{"formula": "CaLaGaGe", "sg": "Amm2, No. 38", "xc": "r2SCAN", "ΔH_f [eV atom⁻¹]": -0.78}